Calculated properties

We ran r²SCANh on Tl2AgCuF6 (Fm-3m) and found that its formation energy is -1.80 eV per atom.
We ran r2SCAN meta-GGA on RbCd4As3 (R-3m) and found that its density is 5.77 g/cm³, its energy above competing phases is -12 meV/atom and its cohesive energy is 2.06 eV/atom.
We ran r2SCAN meta-GGA on Ca2BN2 (C2/m) and found that its magnetic moment is 0.00 μB per atom.
When K2Fe2Sn3O10 (R3) is calculated with r²SCAN+U, the formation energy is -1.79 eV per atom.